Calculated properties

extra Cu atom at an interstitial site near the SiO2/Si3N4 interface, 0.5 Å into the amorphous SiO2 from interface 2, bonded to 2 N + 2 O at charge +2, bonded to 1 N + 1 O + 2 Si at charge -1 by HSE06 (remark: one site in one model; a metastable level; not converged with the cell's size; this method missed its lab check; includes rebonding) → charge transition level above the a-Si3N4 VBM for -1 → 0, at the fixed geometry of the initial charge state 1.30 eV, Franck-Condon shift in the final state of the -1 → 0 charge transition 1.57 eV, total mass-weighted displacement, 0/-1 11.3 amu^½ Å